[ωB97M-V/SMD//B3LYP-D4 with no outer waters] the aqueous equilibrium [In(H2O)6]³⁺ + C5H7O2⁻ ⇌ [In(C5H7O2)(H2O)4]²⁺ + 2 H2O, ligand, in any protonation state: acetylacetonate (remark: this method missed its lab check; the method's mean absolute error on like measurements is 8.1 log units; a structure keeps a stray imaginary mode): log10 of the binding constant at 25 °C = 20.3, standard Gibbs energy of reaction at 25 °C = -116.1 kJ/mol
[PBE0-D3(BJ)/SMD//B3LYP-D4 with 12 explicit outer waters] reaction [Pt(H2O)4]²⁺ + C5H7O2⁻ ⇌ [Pt(C5H7O2)(H2O)2]⁺ + 2 H2O in aqueous solution, ligand, in any protonation state: acetylacetonate (remark: the same calculation in ωB97M-V/SMD missed its lab check; the method's mean absolute error on like measurements is 2.2 log units): log10 of the binding constant at 25 °C = 15.8
[LC-ωPBE-D3(BJ)/SMD//B3LYP-D4 with no outer waters] reaction of [Fe(H2O)6]³⁺ with C2H4N4 in water to yield [Fe(C2H5N4)(OH)(H2O)4]³⁺ and H2O, ligand, in any protonation state: 3-amino-1,2,4-triazole (remark: the same calculation in ωB97M-V/SMD missed its lab check; the method's mean absolute error on like measurements is 8.8 log units): log10 of the binding constant at 25 °C = 7.9
[PBE0-D3(BJ)/SMD//B3LYP-D4 with 12 explicit outer waters] the aqueous equilibrium [Ru(H2O)6]³⁺ + C3H6NO3⁻ ⇌ [Ru(C3H6NO3)(H2O)4]²⁺ + 2 H2O, ligand, in any protonation state: L-serinate (remark: the same calculation in ωB97M-V/SMD missed its lab check; the method's mean absolute error on like measurements is 2.2 log units): log10 of the binding constant at 25 °C = 14.7
[r²SCAN-D4/SMD//B3LYP-D4 with 12 explicit outer waters] ligand-exchange equilibrium [Ru(H2O)6]³⁺ + C2H4NO2⁻ ⇄ [Ru(C2H4NO2)(H2O)4]²⁺ + 2 H2O in aqueous medium, ligand, in any protonation state: acetohydroxamate (remark: the same calculation in ωB97M-V/SMD missed its lab check; the method's mean absolute error on like measurements is 1.9 log units): log10 of the binding constant at 25 °C = 14.4
[r²SCAN-D4/SMD//B3LYP-D4 with 12 explicit outer waters] complex formation step Cu(C3H4N2)(OH) + C3H3N2⁻ ⇄ Cu(C3H3N2)2⁻ + H2O in aqueous medium, ligand, in any protonation state: pyrazole (remark: the same calculation in ωB97M-V/SMD missed its lab check; the method's mean absolute error on like measurements is 1.9 log units): log10 of the binding constant at 25 °C = 5.4
[r²SCAN-D4/SMD//B3LYP-D4 with 12 explicit outer waters] the aqueous equilibrium [Cu(CH2N5)(H2O)] + CH2N5⁻ ⇌ [Cu(CH2N5)2]⁻ + H2O, ligand, in any protonation state: 5-aminotetrazolate (remark: the same calculation in ωB97M-V/SMD missed its lab check; the method's mean absolute error on like measurements is 1.9 log units): log10 of the binding constant at 25 °C = 7.0
[r²SCAN-D4/SMD//B3LYP-D4 with 12 explicit outer waters] the aqueous equilibrium [Fe(H2O)6]²⁺ + C4H4O6²⁻ ⇌ [Fe(C4H4O6)(H2O)3] + 3 H2O, ligand, in any protonation state: L-tartrate (remark: the same calculation in ωB97M-V/SMD missed its lab check; the method's mean absolute error on like measurements is 1.9 log units): log10 of the binding constant at 25 °C = 7.7
[ωB97M-V/C-PCM//B3LYP-D4 with no outer waters] reaction of [In(C2H3O2)(H2O)5]²⁺ with C2H3O2⁻ in water to give [In(C2H3O2)2(H2O)4]⁺ and H2O, ligand, in any protonation state: acetate (remark: the same calculation in ωB97M-V/SMD missed its lab check): log10 of the binding constant at 25 °C = 17.9
[PBE0-D3(BJ)/SMD//B3LYP-D4 with 12 explicit outer waters] complexation reaction [AuI(H2O)] + I⁻ ⇌ [AuI2]⁻ + H2O in aqueous solution (remark: the same calculation in ωB97M-V/SMD missed its lab check; the method's mean absolute error on like measurements is 2.2 log units): log10 of the binding constant at 25 °C = 11.0
[ωB97M-V/C-PCM//B3LYP-D4 with no outer waters] reaction of [Fe(H2O)6]²⁺ with C6H4N3⁻ in water to give [Fe(C6H4N3)(H2O)5]⁺ and H2O, ligand, in any protonation state: benzotriazole (remark: the same calculation in ωB97M-V/SMD missed its lab check): log10 of the binding constant at 25 °C = 8.1
[DLPNO-CCSD(T)/CBS//B3LYP-D4 plus ωB97M-V/SMD solvation with no outer waters] aqueous equilibrium [Cd(HO2)2(H2O)4] + HO2⁻ ⇌ [Cd(HO2)3(H2O)2]⁻ + 2 H2O, ligand, in any protonation state: peroxide (remark: the same calculation in ωB97M-V/SMD missed its lab check; the method's mean absolute error on like measurements is 9.5 log units): log10 of the binding constant at 25 °C = 7.7